Computed values

* W(110) (clean surface), surface W atom (bonded to 10 W, and to Mg of the adsorbate; 0.1 Å below the adsorbate-free surface's top heavy atom; one of 2 alike) beside intact adsorbed MgCp2, coverage 0.88 per nm²: PBEsol ΔSCF on r²SCAN+rVV10 geometries (remark: its lab check passed, but had no case like this; partly dissociated, with a bond stretched by over 18%) core-level W 4f7/2 binding energy (from the Fermi level, calibrated to one measured line) 30.92 eV, core-level W 4f7/2 binding-energy shift (relative to the substrate's own line) -0.47 eV